With DFT-r2SCAN, we obtain for La3Ru2B2N3 (space group I4/mmm) a heat of formation of -1.14 eV per atom.

With DFT-r2SCAN, we obtain for the (211) Nb<sub>3</sub>Tc surface (space group P4/mmm) a specific surface energy of 2.90 J m⁻².

With DFT-r2SCAN, we obtain for the (1-10) Sr<sub>8</sub>Zr<sub>7</sub>MoO<sub>24</sub> surface (space group P-1) a specific surface energy of 1.34 J m⁻².

Calculations on Co16GeO3(CO3)15 (space group R32) with r2SCAN+U yield a crystallographic density D<sub>x</sub> of 4.29 g cm⁻³ and an energy above the convex hull of competing phases of 26 meV per atom.

With DFT-r2SCAN, we obtain for the (001) ThCr<sub>2</sub>Si<sub>2</sub>C surface (space group P4/mmm) a r²SCAN ΔE<sub>ads</sub>(H) of -0.63 eV, a r²SCAN ΔE<sub>ads</sub>(S) of -2.99 eV and a hydrogen adsorption energy minus sulfur adsorption energy with the r2SCAN meta-GGA functional of 2.36 eV.

With DFT-HSE06, we obtain for Cs2ZnSnTe4 (space group I-42m) a calculated minimum direct energy gap of 2.07 eV and a calculated E<sub>g</sub>^SOC of 1.25 eV.

Calculations on the (001) surface of LaNiO2 (space group P4/mmm) with DFT-r2SCAN yield a r²SCAN ΔE<sub>ads</sub>(H) of -0.16 eV, an energy of adsorption of CO (r²SCAN meta-GGA) of -1.03 eV and a ΔE(H*) − ΔE(CO*) computed with r2SCAN of 0.87 eV.

Calculations on AgCuIn2S4 (space group I-4) with the study of doping limits (r2SCAN+rVV10, against HSE06's band edges) yield an E<sub>C</sub> − E<sub>F</sub> at the n-type doping limit of 0.00 eV and a p-type doping limit relative to the valence band maximum of 0.04 eV.

With DFT-r2SCAN, we obtain for Ti<sub>3</sub>Mn<sub>2</sub>Rh (space group P-3m1) a V/N of 13.7 A^3/atom.

With the study of adsorption in BEEF-vdW (on RPBE's structures), we obtain for the (001) Ti<sub>2</sub>Ta<sub>3</sub>Mo<sub>4</sub> surface (space group I4/mmm) (slab: large) a σ(E<sub>ads</sub>) of CO from the BEEF-vdW ensemble of 0.20 eV.

Calculations on CdAlSbS (space group R3m) with r2SCAN+rVV10 yield a crystallographic density D<sub>x</sub> of 4.51 g cm⁻³, an energy above the convex hull of competing phases of 36 meV per atom and a cohesive energy E<sub>c</sub> of 3.29 eV per atom.

Calculations on LuFe<sub>6</sub>Sn<sub>6</sub> (space group P6/mmm) with DFT-PBEsol yield a modulus of rigidity of 70 GPa and an elastic modulus (E) of 177 GPa.

With DFT-r2SCAN, we obtain for MgTi4N5 (space group I4/m) a r2SCAN full-QHA average linear CTE at 300 K of 8.1 ppm/°C and a percentage of the positive CTE contribution offset by negative-Grüneisen modes at 300 K (r2SCAN) of 0.00 %.

Calculations on AlAs3O6 (space group Cmc21) with r2SCAN+rVV10 yield a heat of formation of -1.60 eV per atom.

With DFT-r2SCAN, we obtain for W2Be (space group I4/mcm) a V/N of 13.0 A^3/atom.

With DFT-r2SCAN, we obtain for Cu<sub>2</sub>InO<sub>4</sub> (space group I4<sub>1</sub>/a) a calculated minimum direct energy gap of 0.40 eV and a calculated E<sub>g</sub>^SOC of 0.30 eV.

Calculations on CsY<sub>2</sub>CuS<sub>4</sub> (space group Cmcm) with r2SCAN+rVV10 yield a V/N of 23.9 A^3/atom.

With DFT-HSE06, we obtain for gamma-MgH2 (space group Pbcn) a calculated electronic band gap of 4.73 eV.

Calculations on LiY(SO<sub>4</sub>)<sub>2</sub> (space group I-4) with DFT-r2SCAN yield a crystallographic density D<sub>x</sub> of 3.75 g cm⁻³, an energy above the convex hull of competing phases of 74 meV per atom and a cohesive energy E<sub>c</sub> of 5.03 eV per atom.

With DFT-r2SCAN, we obtain for jeppeite (K<sub>2</sub>Ti<sub>6</sub>O<sub>13</sub>) (space group C2/m) a crystallographic density D<sub>x</sub> of 3.57 g cm⁻³, an energy above the convex hull of competing phases of -21 meV per atom and a cohesive energy E<sub>c</sub> of 6.38 eV per atom. In the lab, it shows a density of 3.3 g/cm³ (single crystal, whiskers).

Calculations on NdTa<sub>2</sub>N<sub>4</sub> (space group Cmcm) with DFT-r2SCAN yield a heat of formation of -1.48 eV per atom.

Calculations on TbNiGe<sub>2</sub> (space group Cmcm) with DFT-r2SCAN yield an average formation energy E<sub>f</sub> for a vacancy set of 1.34 eV.

Calculations on the (011) Hf<sub>3</sub>Mn<sub>2</sub>Ga<sub>6</sub> surface (space group Pmmn) with RPBE yield a RPBE E<sub>ads</sub>(NH<sub>3</sub>, molecular) of -0.89 eV.

Calculations on ZnTiTa2O8 (space group P2) with DFT-r2SCAN yield a crystallographic density D<sub>x</sub> of 7.56 g cm⁻³, an energy above the convex hull of competing phases of 14 meV per atom and a cohesive energy E<sub>c</sub> of 6.62 eV per atom.